aqueous [Pt(C3H2O4)2]²⁻, square planar, singlet, ligand bound by 4 carboxyl O; ligand, in any protonation state: malonate
functional: ωB97M-V/SMD//B3LYP-D4 with no outer waters
intrinsic atomic orbital charge on Pt: 0.87 e
mean intrinsic atomic orbital charge per malonate ligand: -1.44 e